First-principles data

According to B3LYP-D4/C-PCM, the second transition state in the aqueous cleavage of the Ti-N bond of Ti(NH2)3-NHTi(NH2)3 (a cluster model of a nitrogen-rich nitride of Ti) by HF with H3O⁺ (3 further explicit waters, etchant at 1 mol/L, its parts already together, a path on which the metal first binds the new group; at this point: Ti-N breaks) has a length of the Ti–N bond to the leaving group of 3.425 Å and a magnitude of the imaginary vibrational frequency of 66 cm^-1.
At the B3LYP-D4/C-PCM level, the second intermediate in the aqueous cleavage of the Ti-N bond of TiF3-NHTi(OH)3 (a cluster model of the oxidised surface of a nitride of Ti) by H2O2 (keeping its O-O bond) (3 further explicit waters, etchant at 1 mol/L, a path on which the metal first binds the new group; at this point: with the bond whole and a new group other than water on the metal) shows a length of the Ti–N bond to the leaving group of 2.146 Å.